Computed values

One N2 molecule in a-GeSe2 (diffusion bottleneck in a single cell, its center 2.4 Å from the closest atom of the guest-free glass, closest contact d(N–Se) = 2.90 Å) was studied in r2SCAN+rVV10 (remark: not checked against measurements; a learned potential made the glass; counted from a lower form of the glass; the top is approximate, as no saddle converged), where its energy barrier for diffusion along the easiest path through the glass (highest point minus lowest-energy site) equals 1.07 eV. One Kr atom in a-TiSi2O6 was studied in rev-vdW-DF2 on r2SCAN+rVV10 geometries (remark: not checked against measurements; a learned potential made the glass; in some cells counted from a lower form of the glass), where its median diffusion barrier over 5 cells (highest point on the lowest-barrier path through the glass, relative to the lowest-energy site) equals 2.21 eV. One HCl molecule in amorphous hydrogenated silicon carbonitride (a-SiCN:H) containing 21 at.% hydrogen (Si46N32C26H28 model) (at one cell's bottleneck, in a ring of 10 Si, 6 C and 4 N atoms, centred 1.77 Å from the nearest atom of the undisturbed glass, closest contact H to H 1.42 Å) was studied in rev-vdW-DF2 on r2SCAN+rVV10 geometries (remark: not checked against measurements; the glass is a bond-switching model; for the intact gas, which may also react with the glass; counted from a lower form of the glass), where its energy barrier for diffusion along the easiest path through the glass (highest point minus lowest-energy site) equals 1.55 eV. Within r2SCAN on r2SCAN+rVV10 geometries, one N2 molecule in glassy SiO_x at x = 1.5 (Si44O66 structural model) (at one cell's bottleneck, in a ring of 7 Si and 7 O atoms, centred 2.27 Å from the nearest atom of the undisturbed glass, closest contact N to O 2.54 Å) (remark: not checked against measurements; the glass is a bond-switching model; a lower site may be missing; the top is approximate, as no saddle converged) is found to have an energy barrier for diffusion along the easiest path through the glass (highest point minus lowest-energy site) of 1.25 eV. Within PBE0-D3(BJ) on r2SCAN+rVV10 geometries, one H2 molecule in a-LaAlO3 (at one cell's bottleneck, in a ring of 1 Al, 3 La and 4 O atoms, centred 1.83 Å from the nearest atom of the undisturbed glass, closest contact H to O 1.89 Å) (remark: not checked against measurements; a learned potential made the glass; for the intact gas, which may also react with the glass; a lower path may be missing; a structure isn't fully relaxed) is found to have an energy barrier for diffusion along the easiest path through the glass (highest point minus lowest-energy site) of 1.30 eV. One Ne atom in amorphous La2Si2O7 (at one cell's bottleneck, in a ring of 3 La, 1 Si and 4 O atoms, centred 1.3 Å from the nearest atom of the undisturbed glass, closest contact Ne to O 2.42 Å) was studied in r2SCAN+rVV10 (remark: not checked against measurements; a learned potential made the glass; bonds of the glass change; a structure isn't fully relaxed), where its energy barrier for diffusion along the easiest path through the glass (highest point minus lowest-energy site) equals 1.56 eV. Within rev-vdW-DF2 on r2SCAN+rVV10 geometries, one H2O molecule in amorphous ZnSnO3 (at one cell's bottleneck, in a ring of 3 Sn, 2 Zn and 5 O atoms, centred 1.67 Å from the nearest atom of the undisturbed glass, closest contact H to O 1.27 Å) (remark: not checked against measurements; a learned potential made the glass; bonds of the glass change; for the intact gas, which may also react with the glass; the energy may include a settling of the glass; a lower site may be missing) is found to have an energy barrier for diffusion along the easiest path through the glass (highest point minus lowest-energy site) of 3.24 eV. Within PBE0-D3(BJ) on r2SCAN+rVV10 geometries, one Xe atom in a-SiBCN (8 at.% H, Si28B24N54C8H10 supercell) (diffusion bottleneck in a single cell, its center 1.73 Å from the closest atom of the guest-free glass, closest contact d(Xe–H) = 2.35 Å) (remark: not checked against measurements; the glass is a bond-switching model; bonds of the glass change; what the saddle joins is unconfirmed; a structure isn't fully relaxed; the barrier is only a lower bound for its path; one of the path's saddles is unconfirmed, so the barrier may be too low; counted from a lower form of the glass) is found to have an energy barrier for diffusion along the easiest path through the glass (highest point minus lowest-energy site) of 5.41 eV.